* near-interface oxygen vacancy in a-La<sub>2</sub>O<sub>3</sub>/a-SiO<sub>2</sub>, 4.9 Å into the amorphous La<sub>2</sub>O<sub>3</sub> from interface 2, site bonded to 4 La, E<sub>F</sub> at the VBM of amorphous La<sub>2</sub>O<sub>3</sub>, vs. O<sub>2</sub> molecules: HISS (remark: one site in one model; the defect moves or rebonds away from this site; a lower structure may be missing; not checked against measurements) formation energy (charge +2) -2.44 eV
* the reaction Si2H6* → SiH3SiH2* + H* on Si-terminated TaSi2(10-12) precovered with 9.2 Cl per nm², 1.53 nm² cell: optB88-vdW//rev-vdW-DF2 (remark: the same calculation in rev-vdW-DF2 missed its lab check on clean surfaces' barriers; the surface itself rearranges; the layer rearranges into a lower form than its reference; it may split as it lands; the layer has a lower arrangement that the search missed; counts from the reactant's rearranged layer; the top may be too high, as its layer is in a higher form than the reactant's; may include a further rebuilding of the surface; the layer is metastable; no saddle was found on the path) energy of the proposed path's top above the adsorbed reactant 1.85 eV
* bare InP(110) surface, surface In atom (bonded to 3 P, and to Cl of the adsorbate; 0.3 Å below the adsorbate-free surface's top heavy atom) beside reacted SiCl4 (split into Cl3Si (on P) and Cl (on In)), adsorption density 0.68 nm⁻²: PBEsol ΔSCF on r²SCAN+rVV10 geometries (remark: its lab check passed, but had no case like this; other products may be lower) core-level In 3d5/2 binding-energy shift (relative to the substrate's own line) 0.08 eV
* monoclinic HfO2 (space group P21/c), C on O's site next to Ta on Hf's site, charge 0, spin 1/2, on the O site with 4 Hf at a mean 2.20 Å, about C1 symmetry, nucleus: O with 4 Hf at 2.14 to 2.23 Å, 2.75 Å from the atom with the most spin: DD-PBE0 on HSE06 geometries (remark: this charge is never the stable one) isotropic ¹⁷O hyperfine coupling a -5.17 MHz, axial ¹⁷O hyperfine coupling b (A∥ = a + 2b) -3.17 MHz, quadrupole coupling eQVzz/h of ¹⁷O -0.71 MHz, net spin on the atom (in its Voronoi cell) 0.019 electrons